## interstitial O near the interface of Hf0.5Zr0.5O2/SiO2 on Si(001), 1.9 Å into the amorphous Hf0.5Zr0.5O2 from interface 2, the first interface of SiO2 with Hf0.5Zr0.5O2, bonded to 2 Hf + 1 O at charge 0, bonded to 2 Hf + 1 Zr at charge -2, Fermi level at the VBM of Si, against O2 molecules
DFT-HSE06 results
remark: one site in one model; not checked against measurements
formation energy (q = 0): 0.35 eV
formation energy (q = -2): -2.26 eV

## amorphous InGaZnO4 surface with OH at an areal density of 6.9 nm⁻², C atom (in C2H5Ga; bonded to 2 H, C and Ga) of the adsorbed product of the step O-H* + O-GaEt2* → (O)2GaEt* + C2H6 (earlier: GaEt3 binds at O-H and loses Et as C2H6), areal coverage of 0.86 per square nanometer
HSE06 ΔSCF on r2SCAN+rVV10 geometries results
remark: not checked against measurements; one small patch, and a learned potential made the glass; the surface is metastable, as it has a lower form; the product may have lower forms
core-level binding-energy shift of C 1s with respect to C bonded to 2 H, C and Ga in GaEt3 vapor: -0.74 eV

## diamond cubic silicon in Fd-3m, interstitial chromium atom adjacent to substitutional gold, net spin moment: 2 μB for charge +1, 3 μB for charge 0
DFT-r2SCAN results
remark: may be a broken-symmetry spin state; such values missed their lab check
full width at half maximum of the emission band at 0 K for electron capture at charge +1: 0.10 eV

## LaF3(0001) slab, ligand transfer F* + Al(CH3)3 → CH3* + AlF(CH3)2, which hands CH3 to a top La atom (originally bonded to 9 F; already with 2 CH3 in place of as many F), 1.33 nm² supercell
HSE06-D3(BJ)//r2SCAN+rVV10 results
remark: r2SCAN+rVV10 missed its lab check on barriers; a higher saddle may lie on the way; the barrier may be largely the molecule's release from another site; the ligand ends on another atom
overall barrier including desorption (largest rise from any state to a later one): 2.47 eV

## aqueous [Hg(C3H2O4)2(H2O)2]²⁻, trigonal bipyramidal, singlet, ligand bound by 3 carboxyl O; ligand, in any protonation state: malonate
ωB97M-V/SMD//B3LYP-D4 with 12 explicit outer waters results
total outer-water charge (IAO): -0.46 e

## Si3N4 on (111) silicon, N vacancy (charge 0; spin moment 1 μB; 1.2 Å into the amorphous Si3N4 from the interface; nearest its centre are Si at 1.6 Å, Si at 1.8 Å and Si at 2.2 Å) in a stack
PBEsol on HSE06 geometries results
remark: atoms' shifts narrowly missed their lab check; one small model of the interface
initial-state contribution to the defect-induced Si 2p binding-energy shift of an atom 1.6 Å from the defect's center: -0.12 eV
initial-state contribution to the defect-induced Si 2p binding-energy shift of an atom 1.8 Å from the defect's center: 0.20 eV
initial-state contribution to the defect-induced Si 2p binding-energy shift of an atom 2.2 Å from the defect's center: -0.28 eV
initial-state ΔBE(N 1s) due to the defect (single atom, lower ΔBE of 2 site types 2.7 Å from defect center): 0.18 eV
defect-induced N 1s BE shift without final-state effects (one atom 2.7 Å from the defect center, higher signed value of the 2 site types there): 0.32 eV
initial-state contribution to the defect-induced Si 2p binding-energy shift of an atom 2.9 Å from the defect's center: 0.23 eV

## zinc-blende InP in F-43m, Mg on In's site next to P on In's site, charge -1, C1 symmetry, local vibrational mode: the 2nd highest of 14 found about its light atoms
HSE06 at r2SCAN's lattice results
remark: further local modes may be missing
harmonic wavenumber for a supercell of 64 lattice sites with single-k-point sampling: 408 cm-1

## monoclinic HfO2 in P21/c, Ca on Hf's site next to a vacancy of O, on the O site with 3 Hf neighbours at a mean 2.08 Å, net spin 1 μB at charge +1 and 0 μB at charge 0
DD-r2SCAN results
remark: one charge is never the lowest (negative U); such values missed their lab check
effective vibrational energy ħΩ of the charge +1 state along the +1/0 configuration coordinate: 29 meV
energy released on relaxing charge state 0 from the equilibrium geometry of charge state +1 to its own: 1.46 eV
mean number of phonons emitted (Huang–Rhys factor) on relaxing in charge state 0 from the charge +1 geometry: 41
effective vibrational energy ħΩ of the charge 0 state along the +1/0 configuration coordinate: 31 meV
full width at half maximum of the emission band at 0 K for electron capture at charge +1: 0.57 eV